Compound	Method	Remark	Result
gas-phase reaction AuMe3(OH2) → AuMe3 + H2O	ωB97M-V//PBE0-D3(BJ)	this method missed its lab check	bond dissociation enthalpy at 298 K 65.1 kJ/mol; ΔGr at 298 K and 1 bar 24 kJ/mol; ΔGr at 500 K and 1 bar -4 kJ/mol; ΔGr at 700 K and 1 bar -30 kJ/mol
the gas-phase reaction B(tBu)Cl2 → BCl2 + tBu	ωB97M-V//PBE0-D3(BJ)	not checked against measurements	bond dissociation enthalpy at 298 K 410.1 kJ/mol; ΔGr at 298 K and 1 bar 353 kJ/mol; ΔGr at 500 K and 1 bar 313 kJ/mol; ΔGr at 700 K and 1 bar 275 kJ/mol
gas-phase reaction HfCp2(OEt)2 → HfCp2(OEt) + OEt	PBE0-D3(BJ)	not checked against measurements	bond dissociation enthalpy at 298 K 396.4 kJ/mol; entropy of reaction at 298 K and 1 bar 216 J/(mol K)
the gas-phase reaction SnCl3(NEtMe) → SnCl3 + NEtMe	PBE0-D3(BJ)	not checked against measurements	bond dissociation enthalpy at 298 K 229.7 kJ/mol; entropy of reaction at 298 K and 1 bar 192 J/(mol K)